DFT (r2SCAN) run on PtPd₂Au in P4/mmm, #123, biaxially strained by +1% in the (001) plane (remark: doubtful) finished: energy relative to the unstrained structure = 1.202 meV per atom
PET-OMat-S (machine-learned potential) run on La₂CoNiCu₂Si₄ in P4mm, #99, +3% equibiaxial strain in (110), other strain components zero finished: energy relative to the unstrained structure = 21.70 meV per atom, average in-plane normal stress (+ tensile, − compressive) = 6.547 GPa
MEAM (force field) run on Pt₅Cu₇ in Cm, #8, biaxially strained by +1.5% in the (001) plane finished: energy relative to the unstrained structure = 2.424 meV per atom, average in-plane normal stress (+ tensile, − compressive) = 1.885 GPa
DFT-PBEsol run on Sr₄Te₃ in R3̄m, #166, under uniaxial strain of -1.6% in the [11̄00] direction finished: energy relative to the unstrained structure = 1.124 meV per atom, tension-positive uniaxial stress = -0.565 GPa
DFT-PBEsol run on MgZnGeSiAs4 in I-4, +2.4% uniaxial strain along [110], other dimensions held finished: energy relative to the unstrained structure = 4.359 meV per atom, tension-positive uniaxial stress = 2.546 GPa
PET-OMAD-S (machine-learned potential) run on Rb₃KCu₂Sb₂ in Pm, #6, -3.6% uniaxial deformation along [100], cell otherwise fixed finished: energy relative to the unstrained structure = 4.035 meV per atom, tension-positive uniaxial stress = -1.073 GPa
DFT (r2SCAN) run on In₂HfBr₂I₄ in C2/m, #12, +3% equibiaxial strain in (100), other strain components zero finished: energy relative to the unstrained structure = 4.955 meV per atom, average in-plane normal stress (+ tensile, − compressive) = 0.631 GPa
DFT-PBEsol run on Fe3Ge in Fm-3m, -1% biaxial strain in the (110) plane (remark: doubtful) finished: energy relative to the unstrained structure = 3.016 meV per atom